First-principles data

β-Si3N4 [P63/m], Ga substituting for Si, 1 in 12 / PET-OMat-S (machine-learned potential) / energy of substitution: 3.1 eV
ZrSSe [No. 8] / r2SCAN meta-GGA / calculated VBM–CBM gap: 0.9 eV; vs expt.: ZrSSe (P-3m1): band gap = 1.46 eV (single crystal, n-type, approximate)
HfNbZr2Ti2N6 [Amm2] / PET-MAD-S 1.6 (machine-learned potential) / bulk elastic modulus: 224 GPa
half-Heusler PtMnSb, substitutional Zn on the Pt site (Zn_{Pt}), 25% Zn / r2SCAN meta-GGA / mean density of states in a window of roughly ±0.4 eV centred on EF: 0.188 states/eV per atom / degree of spin polarisation around EF: 69.48 % / net spin magnetisation per cell: 18.03 μB / maximum local spin moment: 4.199 μB